DFT results

Formula & Symmetry & System & Functional & Remark & Result \\
\hline
ZrSiO4 & I41/amd & Y on Zr's site, charge 0, spin 1/2, about C1 symmetry, nucleus: Si with 4 O at 1.61 to 1.66 Å, 2.93 Å from the atom with the most spin & DD-PBE0 on HSE06 geometries & the defect's images may have set the spin's place; the isotropic part lacks core polarization & isotropic ²⁹Si hyperfine coupling a 12.8 MHz; axial ²⁹Si hyperfine coupling b (A∥ = a + 2b) -0.55 MHz \\
amorphous HfO2 layer between (001)-oriented TaN electrodes with an additional 4.8 oxygen atoms per square nanometre & - & Ta atom (bonded to 6 N at 1.85 to 2.66 Å; bonded to the added N; 0.3 Å outside the electrode's outer plane) at N on O's site (2.1 Å into the amorphous HfO2 from the electrode's outer plane) in a stack & LAK ΔSCF on r2SCAN geometries & atoms' shifts narrowly missed their lab check; one small model of the interface; the stack has a lower, rebuilt form; includes a wider rearrangement of the stack & core-level Ta 4f binding-energy shift (relative to the same atom without the defect) 0.28 eV \\
adlayer of CuCp on Al/Cu-terminated η2-CuAl(001) (axes b < c < a) & - & slab area 1.48 × 10⁻¹⁴ cm² per cell & rev-vdW-DF2 & not checked against measurements & mean formation energy per adsorbate (0.7 per nm², against Cu(s), CH4(g) and H2(g)) 5.29 eV; mean formation energy per adsorbate (1.4 per nm², against Cu(s), CH4(g) and H2(g)) 5.21 eV; mean formation energy per adsorbate (2.0 per nm², against Cu(s), CH4(g) and H2(g)) 5.27 eV; mean formation energy per adsorbate (2.7 per nm², against Cu(s), CH4(g) and H2(g)) 5.26 eV; mean formation energy per adsorbate (3.4 per nm², against Cu(s), CH4(g) and H2(g)) 5.42 eV; mean formation energy per adsorbate (4.1 per nm², against Cu(s), CH4(g) and H2(g)) 5.56 eV \\
amorphous Ga-Zn oxide (Ga:Zn = 1:5) & - & Zn atom (with a share of the trapped electrons; neighbours O at 2.03, 2.04 and 2.08 Å; nearest metal Ga at 2.48 Å; 2.61 Å from the defect) at interstitial H (charge -1; as a hydroxyl; nearest metals Zn at 2.4 Å, Zn at 2.5 Å, Zn at 2.5 Å, Zn at 2.6 Å and Ga at 2.8 Å) & DFT-r2SCAN & not checked against measurements; a learned potential made the glass; metals trap two of the electrons, and in HSE06 such forms are almost never as stable as charge +1; includes a lasting rearrangement of the glass; without the cell's charged background, about 0.2 eV higher per unit of positive charge; with the core hole its sign may differ & initial-state Zn 1s binding-energy shift (relative to its element's mean in the defect-free film) 0.71 eV; initial-state Zn 1s binding-energy shift (relative to the same atom without the defect) 1.23 eV \\
amorphous GeSe2 & - & reaction Se-Se + HCl → Se-Cl + H-Se of one molecule with one Se-Se bond, at the bond with the lowest transition state found & r2SCAN on r2SCAN+rVV10 geometries & barely checked against measurements; a learned potential made the glass; probably about 0.2 eV too low, to judge by coupled cluster on molecules; the attacked bond doesn't fully break & activation barrier (from the molecule's lowest state beside the bond) 1.41 eV \\
HfOF2 in amorphous form & - & reaction Hf(PMe3)2* + 4 F* → Hf vacancy + HfF4(PMe3)2(g) at a top Hf atom (originally bonded to 6 F), periodic surface cell, 1.39 nm² in area & r2SCAN+rVV10 & not checked against measurements; a state may be metastable; one site of one small amorphous model & desorption energy of the etch product 3.69 eV \\
reaction TiCpCl3* → Ti(cyclo[CCHCHCHCH])Cl3* + H* on Al-terminated Al3Ti(110) precovered with 2.9 CH3CH(CH2)CH3 per nm² & - & slab area 1.4 × 10⁻¹⁴ cm² per cell & harmonic transition-state theory on RPBE//rev-vdW-DF2 & the program warned about an electronic state; the layer rearranges into a higher form than its reference, and a lower one may exist; the search may have missed a lower arrangement of the layer; may be too fast, as any rise to the separated fragments isn't counted; the reactant is unbound in this method, so this means little & log10 of the forward rate constant in s⁻¹ (200 °C) -9.6; log10 of the forward rate constant in s⁻¹ (300 °C) -5.8; log10 of the forward rate constant in s⁻¹ (400 °C) -3.2 \\
ordered Mg0.5Zn0.5O & Pmc21 & zinc-site boron, alloy with ordered site occupancies & DD-RSH-CAM & this method missed its lab check & highest stable charge 1 e; lowest stable charge 0.00 e \\
CaF2 & Fm-3m & chromium interstitial, at the global minimum of its migration energy profile & DFT-PBEsol & not checked against measurements & relaxation volume (charge +3, Fermi level at the valence band top) 34.8 Å³; relaxation volume (charge +3, Fermi level at the conduction band bottom) 67.3 Å³ \\
clean Ru(0001) surface & - & surface Ru atom (bonded to 9 Ru, and to C of the adsorbate; 0.1 Å above the adsorbate-free surface's top heavy atom) beside intact adsorbed Co(CO)3(NO), adsorbed at an areal density of 0.99/nm² & r2SCAN+rVV10 & partly dissociated, with a bond stretched by over 18% & shortest bond length Ru-Ru 2.63 Å; longest bond length Ru-Ru 2.76 Å; bond length Ru-C (to the adsorbate) 2.10 Å \\
interstitial hydrogen in amorphous indium gallium oxide (In:Ga = 1:5) & - & - & HSE06 (relaxed in HSE06) & a learned potential made the glass; the activation energy is too high, to judge by measurements & standard deviation over samples of the long-range migration barrier from the deepest site (charge +1) 0.10 eV \\
amorphous gallium-zinc oxide (2:1 Ga:Zn) & - & Zn atom (bonded to 4 O and 1 H; to 4 O without the defect; 1.75 Å from the defect) at interstitial H (charge -1; as H on metal; nearest metals Ga at 1.7 Å, Zn at 1.8 Å, Ga at 2.2 Å, Zn at 3.0 Å and Ga at 3.1 Å) & HSE06 on r2SCAN geometries & such values missed their lab check; a learned potential made the glass; usually not the lowest form at this charge & quadrupole coupling C_Q of ⁶⁷Zn -9.7 MHz \\
surface reaction SiClI(a) → SiCl(a) + I(a) on the Si termination of HfSi(210) (unit cell axes b < c < a) & - & - & RPBE//rev-vdW-DF2 & not checked against measurements & reaction energy (each species adsorbed separately) -0.24 eV \\
Ga_Si near the interface of the SiO2-capped polar faces of Al0.25Ga0.75N & - & depth 2.0 Å in a-SiO2 from interface 2 with the N face (000-1) of Al0.25Ga0.75N, site with 1 N and 3 O neighbours & DFT-r2SCAN & one site in one model; shallow levels aren't counted & stable charge with the Fermi level at the VBM of Al0.25Ga0.75N 0.00 e; stable charge with the Fermi level at the CBM of Al0.25Ga0.75N -1 e \\
m-HfO2 & - & complex formed by the oxygen vacancy and hafnium-site indium, charge -3, on the O site with 3 Hf at 2.04 to 2.14 Å, atom: O with 2 Hf at 2.02 to 2.08 Å and 1 In at 2.14 Å, 2.1 Å from the defect & r2SCAN ΔSCF & such values missed their lab check & core-level O 1s binding-energy shift (relative to the same site in the perfect crystal) -0.98 eV; core-level O 1s binding-energy shift (relative to the mean over O's sites in the perfect crystal) -1.23 eV; initial-state part of the O 1s shift (relative to the same site in the perfect crystal) -0.76 eV; final-state (screening) part of the O 1s shift (relative to the same site in the perfect crystal) -0.22 eV \\
SiO2/GaN system (polar GaN orientations) & - & Ga atom (bonded to 2 N at 1.95 to 1.98 Å and 1 Si at 2.44 Å; 2.3 Å from the defect's centre; 0.3 Å into the GaN from the interface at the Ga face (0001) of GaN) at an N vacancy (charge +1; 1.3 Å into the GaN from the interface at the Ga face (0001) of GaN) in a stack & HSE06 ΔSCF & atoms' shifts narrowly missed their lab check; one small model of the interface; atoms move off their sites & core-level Ga 2p binding-energy shift (relative to the mean line inside the GaN without the defect) 0.86 eV \\
cubic Y2O3 & - & oxygen-site fluorine, N↑ − N↓ equivalent to 0 μB at q = +1 and 1 μB at q = 0 & DFT-HSE06 & from an extrapolated curve; such values missed their lab check & relaxation energy (charge 0, from the geometry of charge +1) 1.29 eV; Huang Rhys factor (charge 0, from the geometry of charge +1) 35 \\
amorphous multicomponent oxide with In, Ga and Zn cations in a mole ratio of 2:1:2 & - & H atom (neighbours Zn at 1.70 Å (which has 3 O), Zn at 1.75 Å (3 O); nearest O at 2.68 and 3.06 Å) at an O vacancy holding one H (charge +1; as H on metal; the missing O was bonded to 1 In and 3 Zn; nearest metals Zn at 1.9 Å, Zn at 2.3 Å, Zn at 2.5 Å, In at 2.8 Å and Zn at 3.8 Å) & LAK on r2SCAN geometries & such values missed their lab check, which had only other elements; a learned potential made the glass & quadrupole coupling C_Q of ²H -0.038 MHz; field-gradient asymmetry η 0.47 \\
zinc-blende ZnS & F-43m & sulfur-on-zinc antisite, charge state +2, Cs symmetry & DFT-r2SCAN & the structure may be metastable in r2SCAN; the ground state's spin is unsure; the defect has a further local mode, which wasn't calculated & bond length S-S (the shortest at the defect, 64-site cell, one k-point) 1.983 Å; net spin moment 0 μB \\
a-InGaZnO4 obtained at a quenching rate of 270 K ps⁻¹ & - & O atom (of those within 4 Å) whose 1s level changes most at an O vacancy (charge +2) & HSE06 on r2SCAN geometries & such values missed their lab check; a learned potential made the glass; some sites aren't minima in HSE06; some sites include a lasting rearrangement of the glass & size of the quadrupole coupling C_Q of ¹⁷O (mean over 34 sites) 4.15 MHz; size of the quadrupole coupling C_Q of ¹⁷O (lowest of 34 sites) 0.97 MHz; size of the quadrupole coupling C_Q of ¹⁷O (highest of 34 sites) 7.35 MHz; scatter (1σ) of the size of the quadrupole coupling C_Q of ¹⁷O (over 34 sites) 1.81 MHz \\
charge-compensated Y/Ti co-doped polar orthorhombic HfO2 (Pca2_1) with Y on 12.5% and Ti on 6.25% of cation sites and vacancies on 3.12% of O sites & - & zero stress, single Hf26Y4Ti2O62 SQS cell, homogeneous polarization switching with polar and spacer layers interchanged & r2SCAN+rVV10 & not checked against measurements; the polar phase is strongly distorted & switching barrier 60.3 meV per formula unit; energy of the reversed state relative to the start, with the dopants left in place 50.8 meV per formula unit; spontaneous polarization (half the charge switched along c) 40.4 μC/cm² \\
GaMe3 adsorbed on Ge(110), with one H on each top Ge atom & - & coverage 0.74 per nm², intact & r2SCAN+rVV10 & - & shortest bond from adsorbate Ga to surface H 2.20 Å \\
Mo substituting for Si at the coincidence interface of C54 TiSi2(001) with Si-terminated 3C-SiC(111) & - & one solute atom per 0.59 nm², matched at 3:7 surface cells, rotated by 10.7°, SiC strained by 1.6% and 1%, with a the shortest axis and c the longest & DFT-PBEsol & the same calculation in r2SCAN missed its lab check; an idealized interface, with no sites tried inside the SiC & Rice-Wang change in the work of separation per solute atom (negative if embrittling) (solute on the TiSi2 fracture surface) 0.66 eV \\
pristine NiAl(110) & - & ordered monolayer of the carboxylic acid C12H24O3 (R-COOH → RCOO* + ½ H2, R = 11-hydroxyundecyl), surface density 4.33 molecules per nm², 1 in each cell & rev-vdW-DF2 & - & number of gauche bonds in the tails 0 per cell; mean number of bonds to the surface 2 per molecule; mean bond length from the molecule's O to the surface's Al 1.90 Å \\
amorphous indium-zinc oxide (5:1 In:Zn) & - & O atom (bonded to 4 In; 3.15 Å from the defect) at interstitial H (charge +1; as a hydroxyl; nearest metals In at 2.6 Å, In at 2.8 Å, In at 2.9 Å, In at 2.9 Å and In at 3.1 Å) & LAK on r2SCAN geometries & such values missed their lab check; a learned potential made the glass & quadrupole coupling C_Q of ¹⁷O 2.34 MHz \\
V_O in a-Ga-Zn-O (Ga:Zn = 5:1) & - & sample #5, 174 atoms & HISS + transition-state theory with r2SCAN prefactors & a learned potential made the glass; not checked against measurements; corrected for the glass's own relaxation & log10 of the defect's diffusivity in cm²/s (at 100 °C, Fermi level at the conduction band minimum, with trapping at charge 0) -39.6; log10 of the defect's diffusivity in cm²/s (at 200 °C, Fermi level at the conduction band minimum, with trapping at charge 0) -31.3; log10 of the defect's diffusivity in cm²/s (at 300 °C, Fermi level at the conduction band minimum, with trapping at charge 0) -25.9; log10 of the defect's diffusivity in cm²/s (at 400 °C, Fermi level at the conduction band minimum, with trapping at charge 0) -22.1 \\
neutral W–O bond hydrolysis in WO2(OH)–OWO2OH (WO3 cluster model) in water & - & 4 extra explicit H2O, pure water, hydrolysis reaction & LC-ωPBE-D3(BJ)/SMD//B3LYP-D4 & this method missed its lab check; includes the metal's uptake of water; the metal may hold too few waters; forms with a further bridge, which can be much lower, were left out & Gibbs energy of the reactant complex relative to the separated reactants (25 °C) -54.9 kJ/mol; Gibbs energy of the transition state relative to the separated reactants (W-O breaks, 25 °C) -11.4 kJ/mol; Gibbs energy of the product complex relative to the separated reactants (25 °C) -28.3 kJ/mol \\
gas-phase ion-pair formation e⁻ + SbCl2(NHtBu) → SbCl2⁻ + NHtBu⁺ (rearranged) + e⁻ & - & - & B2GP-PLYP-D3(BJ)//ωB97X-D3(BJ) & not checked against measurements; a ground state's spin is unsure & thermochemical threshold energy at 0 K 5.84 eV \\
Si(NHSiH3)F2-NHSiH3 + 2 HF reaction in water (Si–N cleavage, silicon nitride cluster model) & - & microsolvated by 3 additional H2O, c(preassociated etchant) = 1 mol/L, associative path & ωB97M-V/C-PCM//B3LYP-D4 & this method missed its lab check; in ωB97M-V/SMD it lies below a neighboring minimum, so is no barrier from that side & Gibbs energy of the second transition state relative to the separated reactants (H transfer, 25 °C) 23.7 kJ/mol; Gibbs energy of the third transition state relative to the separated reactants (H transfer, 25 °C) 13.6 kJ/mol; Gibbs energy of the fourth transition state relative to the separated reactants (Si-O forms, 25 °C) 24.1 kJ/mol \\
ordered Hf0.5Zr0.5O2 & Pc & complex formed by the hydrogen interstitial and oxygen-site carbon, O site, 1 Hf + 2 Zr neighbours at a mean 2.11 Å, net moment 0 μB at charge +3 and 1 μB at charge +2, metastable form at charge +2 & DFT-r2SCAN & it has rearranged away from the named sites; one charge is never the lowest (negative U); the host also self-traps holes; such barriers missed their lab check, and real ones can be far lower & classical capture barrier from the configuration-coordinate curves (hole capture at charge +2) 0.01 eV \\
ordered In0.5Al0.5P & P-4m2 & indium-site zinc & r2SCAN with HSE06 band edges & this method missed its lab check & highest stable charge 0.00 e; lowest stable charge -1 e \\
bare AlN(10-10) & - & reacted SiMe3(NHSiMe3) (split into C5H16NSi2 (on Al and N) and CH3 (on Al)), coverage 0.59 per nm² & r2SCAN on r2SCAN+rVV10 geometries & other products may be lower & shift of the vacuum level by the adsorbate (relative to the adsorbate-free surface) -0.49 eV \\